Calculated properties

Within HISS, P on Ge's site with added H near the interface of pseudomorphic Si0.5Ge0.5 on Si(001) (3.5 Å into the Si0.5Ge0.5 from interface 1) (remark: one site in one model; one charge is only metastable; the passivant doesn't stay bonded at the defect; the same calculation in HSE06 missed its lab check) is found to have a +1/0 trap level above the Si0.5Ge0.5 valence band edge of -0.09 eV.
Within r2SCAN, an O vacancy with added H near the interface of SiO2 on relaxed Si0.5Ge0.5(001) (0.0 Å into the amorphous SiO2 from interface 1) (remark: one site in one model; the same calculation in HSE06 missed its lab check) is found to have a +1/-1 trap level above the Si0.5Ge0.5 valence band edge of 0.15 eV.